r2SCAN meta-GGA predicts that tetragonal scandium hafnium tin boride Sc₂HfSnB [P4/mmm, tetragonal] has a density of 6.74 g/cm^3, a signed distance to the hull of all other phases (positive above) of 109 meV per atom, a cohesive energy per atom of 5.39 eV per atom and a D(E_F) of 0.40 per eV per atom.

r2SCAN+rVV10 predicts that monoclinic Ga₂Se₂Te [Cc, monoclinic] has a density of 5.33 g/cm^3, a signed distance to the hull of all other phases (positive above) of 30 meV per atom and a cohesive energy per atom of 3.36 eV per atom.

r2SCAN+rVV10 gives orthorhombic As₂B₄Cl₄ [Fdd2, orthorhombic] a density of 2.46 g/cm^3, a signed distance to the hull of all other phases (positive above) of 174 meV per atom and a cohesive energy per atom of 4.17 eV per atom.

r2SCAN+rVV10 gives rhombohedral CrSe₃Si [R-3, rhombohedral] a density of 4.78 g/cm^3, a signed distance to the hull of all other phases (positive above) of -26 meV per atom and a cohesive energy per atom of 4.00 eV per atom.

r2SCAN+D4 gives rhombohedral mercury uranium oxide HgU₂O₇ [R3m, rhombohedral] a density of 10.26 g/cm^3 and a signed distance to the hull of all other phases (positive above) of 35 meV per atom.

r2SCAN+rVV10 gives tetragonal lutetium rhenium telluride Lu₄ReTe₂ [P4/mmm, tetragonal] a density of 10.75 g/cm^3, a signed distance to the hull of all other phases (positive above) of 486 meV per atom, a cohesive energy per atom of 4.85 eV per atom and a D(E_F) of 0.71 per eV per atom.

r2SCAN+rVV10 predicts that orthorhombic lithium niobium oxide Li₃NbO₄ [Pmn2₁, orthorhombic] has a density of 3.36 g/cm^3, a signed distance to the hull of all other phases (positive above) of 38 meV per atom and a cohesive energy per atom of 5.50 eV per atom.

r2SCAN meta-GGA gives rhombohedral lithium aluminum hydride Li₂Al₅H [R-3m, rhombohedral] a density of 2.20 g/cm^3, a signed distance to the hull of all other phases (positive above) of 59 meV per atom, a cohesive energy per atom of 3.04 eV per atom and a D(E_F) of 0.22 per eV per atom.

r2SCAN+rVV10 gives monoclinic Cl₂MgO₄ [P2₁, monoclinic] a density of 2.67 g/cm^3 and a cohesive energy per atom of 3.00 eV per atom.

r2SCAN meta-GGA gives orthorhombic thallium vanadium oxide Tl₃VO₄ [Imm2, orthorhombic] a density of 7.68 g/cm^3 and a cohesive energy per atom of 4.46 eV per atom.

r2SCAN+rVV10 predicts that cuprite (Cu₂O) has a density of 6.27 g/cm^3 and a cohesive energy per atom of 4.18 eV per atom. Experimentally, it has a density of 6.1 g/cm³ (Cu2O type, 293 K, X-ray density) and a cohesive energy of 1094.4 kJ/mol (standard enthalpy of atomisation at 298 K).

r2SCAN meta-GGA predicts that cubic intermetallic Ti₂MoIr [Fm-3m, cubic] has a density of 10.59 g/cm^3, a signed distance to the hull of all other phases (positive above) of -30 meV per atom, a cohesive energy per atom of 6.21 eV per atom and a D(E_F) of 0.94 per eV per atom.